With DFT-r2SCAN, we obtain for ZrPd5Ga (space group P4/mmm) an atomic volume of 16.1 Å³/atom.
Calculations on PbSi6CGe6 (space group Cm, no. 8) (under biaxial strain of +0.5% in the (001) plane) with DFT-PBEsol yield an atomic volume of 20.5 Å³/atom.
With MACE-MPA-0 (machine-learned potential), we obtain for Mg2Cd2S3Se (space group P4/mmm, no. 123) an atomic volume of 20.3 Å³/atom.
Calculations on Sc2MnFeIr2Al2 (space group P-4m2, no. 115) with DFT-PBEsol yield an atomic volume of 14.4 Å³/atom.
With DFT (LDA), we obtain for GeSiC (space group I41md) an atomic volume of 13.9 Å³/atom.
With DFT-r2SCAN, we obtain for GeCu2O4 (space group C2/c) (-1.5% biaxial strain in the (110) plane) an atomic volume of 10.6 Å³/atom.
Calculations on Pd2Au3In3 (space group P-62m, no. 189) with DFT-PBEsol yield an atomic volume of 17.9 Å³/atom.
Calculations on Ba2LuBiO6 (space group P4/mmm) (P4/mmm order with 33% unlike pairs) with DFT-r2SCAN yield an atomic volume of 15.8 Å³/atom.